At the r²SCAN with half a core hole level, a hydroxyl's O at interstitial H (charge +1) in amorphous InGaZnO4 (remark: such values missed their lab check; a learned potential made the glass; some sites aren't minima in HSE06; some sites include a lasting rearrangement of the glass) shows an onset of the O K-edge absorption (where the cross-section reaches 0.25 Mb, with 1 eV broadening, calibrated to ZnO's measured peak, mean over the 11 sites where it's bonded to 1 In and 2 Zn) of 533.72 eV, a centroid of the O K-edge absorption (over 528 to 548 eV, with 1 eV broadening, calibrated to ZnO's measured peak, mean over 61 sites) of 540.13 eV, a centroid of the O K-edge absorption (over 528 to 548 eV, with 1 eV broadening, calibrated to ZnO's measured peak, lowest of 61 sites) of 539.52 eV, a centroid of the O K-edge absorption (over 528 to 548 eV, with 1 eV broadening, calibrated to ZnO's measured peak, highest of 61 sites) of 540.71 eV, a scatter (1σ) of the centroid of the O K-edge absorption (over 61 sites) of 0.26 eV and a centroid of the O K-edge absorption (over 528 to 548 eV, with 1 eV broadening, calibrated to ZnO's measured peak, mean over the 4 sites where it's bonded to 1 Ga and 1 Zn) of 540.08 eV.